Computed values

According to transition-state theory on rev-vdW-DF2//r2SCAN+rVV10 (no better than guessing on published processes), the initial uptake of MoCl5 after the inhibitor bis(dimethylamino)dimethylsilane (100 Pa; a full layer wherever it stays) on a-Si3N4 with 4.3×10¹⁴ cm⁻² NH2 and 4.3×10¹⁴ cm⁻² NH versus a-SiO2 with 4.1×10¹⁴ cm⁻² OH (gas-phase precursor at a pressure of 10 Pa) (remark: this method missed its lab check on sticking probabilities; first steps on ideal surfaces, not a film's selectivity; one patch of a glass that a learned potential made; the slab has a lower form; this approach missed its lab check on selectivity) has a log10 of the Si3N4/SiO2 uptake rate ratio at 250 °C of 9.2.